First-principles data

| Compound | Symmetry | Method | Remark | Density of states within about 0.4 eV of the Fermi energy [states/eV per atom] | Spin polarization P close to the Fermi level [%] | Maximum site-projected spin moment [Bohr magnetons] |
|---|---|---|---|---|---|---|
| Cr2Cu3Ge (chromium copper germanide) | P63/mmc | DFT-r2SCAN | not the ground state | 0.489 | 25.66 | 3.869 |
| Mo3InO9 (molybdenum indium oxide) | P6mm | vdW-DF-cx | - | 0.330 | 6.99 | 0.105 |